Simulation summary

* tetragonal SrIr3Sn4 in P4/mmm: r²SCAN magnetization M 0.00 μB per atom
* rhombohedral Co2CrTaO6 in R3: r2SCAN+U calculated lowest direct bandgap 2.82 eV